Calculated properties

| Formula | Case | Method | On-site force constant of Ba (softest direction) [eV/Å²] | On-site force constant of Ba (intermediate direction) [eV/Å²] | On-site force constant of Ba (stiffest direction) [eV/Å²] |
|---|---|---|---|---|---|
| beta-gallium oxide | substitutional barium impurity at the gallium site, charge state q = -1, on a Ga lattice site with tetrahedral coordination | DFT (r2SCAN) | 12.4 | 15.9 | 17.4 |